Computed values

SnPt$_2$MoS$_8$ [P2/m, no. 10] by r2SCAN+rVV10 -> average nearest-neighbor distance at the 3-coordinate S site 2.445 Å